Computed values

Within PBEsol on r2SCAN geometries, interstitial N (2.2 Å into the amorphous HfO2 from the electrode's outer plane; nearest its centre are N at 0.0 Å, Hf at 2.1 Å and Ti at 2.1 Å) in a stack of amorphous HfO₂ sandwiched between TiN(001) electrodes (remark: atoms' shifts narrowly missed their lab check; one small model of the interface; the stack has a lower, rebuilt form; includes a wider rearrangement of the stack) is found to have an initial-state N 1s BE shift due to the defect for the atom with the lower of 2 distinct values 2.9 Å from its center of -0.23 eV, a change in N 1s binding energy on introducing the defect (initial-state model, single atom, higher in value of 2 kinds of site 2.9 Å from the defect centre) of -0.14 eV, a change in initial-state O 1s binding energy caused by the defect at one atom 3.0 Å from its centre of -0.26 eV, a change in initial-state N 1s binding energy caused by the defect at one atom 3.0 Å from its centre of -0.10 eV, a change in initial-state O 1s binding energy caused by the defect at one atom 3.1 Å from its centre of -1.14 eV and a change in initial-state N 1s binding energy caused by the defect at one atom 3.1 Å from its centre of -0.05 eV.
Within PBEsol on HSE06 geometries, an N vacancy (charge -1; 2.3 Å into the amorphous Si3N4 from the interface at the N face (000-1) of Al0.25Ga0.75N; nearest its centre are H at 1.2 Å, N at 1.8 Å and Si at 2.0 Å) in a stack of Si₃N₄ on the polar planes of Al₀.₂₅Ga₀.₇₅N (remark: atoms' shifts narrowly missed their lab check; one small model of the interface; includes a wider rearrangement of the stack; a bond of the stack has broken; a lower structure may be missing) is found to have a change in N 1s binding energy on introducing the defect (initial-state model, single atom, higher in value of 2 kinds of site 3.6 Å from the defect centre) of -0.19 eV and a change in initial-state Si 2p binding energy caused by the defect at one atom 3.7 Å from its centre of -1.00 eV.